Calculated properties

[PBEsol] Y6GeTe3Se2 (C2/m): V/N = 26 Å^3/atom
[PET-OMat-S (machine-learned potential)] monoclinic RhRu5Ta6 (#12): V/N = 16 Å^3/atom
[PBEsol] monoclinic YCaO4 (#8): V/N = 13 Å^3/atom
[r²SCAN] monoclinic IrCoCu2S4 (#6): V/N = 17 Å^3/atom